r2SCAN-L gives BPt (I41/amd) (fixed NiB cell) a density of states within about 0.2 eV of the Fermi energy of 0.289 states/eV per atom.

GGA-PBEsol gives Sc4RuCo (I422) (remark: without LO-TO splitting) a maximum zone-center phonon frequency (no LO-TO splitting) of 255 cm-1.